DFT results

Compound, Symmetry, Functional, Result
TaTiMg, "P4/nmm, tetragonal", HSE06, elastic constant C33 92.27 GPa; elastic constant C44 75.67 GPa; Poisson's ratio (Hill average) 0.246
InRh2Ta2, "I4/mmm, tetragonal", PBEsol, elastic constant C33 181.3 GPa; elastic constant C44 72.94 GPa; Poisson's ratio (Hill average) 0.395
InSc2YC, "P4/mmm, tetragonal", r2SCAN, elastic constant C33 214.4 GPa; elastic constant C44 72.10 GPa; Poisson's ratio (Hill average) 0.172; longitudinal speed of sound in a polycrystal 6.390 km/s; transverse speed of sound in a polycrystal 4.020 km/s; elastic Debye temperature 481.7 K
BaAu2GaGe, I-4m2, HSE06, elastic constant C33 83.33 GPa; elastic constant C44 34.29 GPa; Poisson's ratio (Hill average) 0.319
VTa2, "P4/mmm, tetragonal", PBEsol, elastic constant C33 287.1 GPa; elastic constant C44 55.85 GPa; Poisson's ratio (Hill average) 0.369; longitudinal speed of sound in a polycrystal 4.445 km/s; transverse speed of sound in a polycrystal 2.023 km/s; elastic Debye temperature 268.5 K
ordered Ta0.5Nb0.5C, "P4/nmm, tetragonal", PBEsol, elastic constant C33 787.0 GPa; elastic constant C44 185.6 GPa; Poisson's ratio (Hill average) 0.215; longitudinal speed of sound in a polycrystal 7.567 km/s; transverse speed of sound in a polycrystal 4.559 km/s; elastic Debye temperature 675.4 K
GaRh6Mo, "P4/mmm, tetragonal", PBEsol, elastic constant C33 424.9 GPa; elastic constant C44 194.1 GPa; Poisson's ratio (Hill average) 0.280; longitudinal speed of sound in a polycrystal 6.238 km/s; transverse speed of sound in a polycrystal 3.451 km/s; elastic Debye temperature 478.5 K
Al2Ru3Ti, "P4/mmm, tetragonal", PBEsol, elastic constant C33 370.8 GPa; elastic constant C44 99.08 GPa; Poisson's ratio (Hill average) 0.291; longitudinal speed of sound in a polycrystal 6.675 km/s; transverse speed of sound in a polycrystal 3.627 km/s; elastic Debye temperature 505.7 K